Simulation summary

RPBE on r²SCAN geometries gives a primary knock-on tungsten atom in tungsten(IV) selenide (2H phase, Se coordination 6, 150 atoms, 0 K, r2SCAN+rVV10 a and c, Miller-Bravais recoil direction [-0.32 1 -0.68 -0.47], 16° from the nearest bond, impact parameter 0.7 Å relative to the Se atom 2.4 Å ahead, one trajectory, recoil energy 29.7 eV) (remark: not checked against measurements) an E_stored (relaxed defect configuration) of 8.24 eV.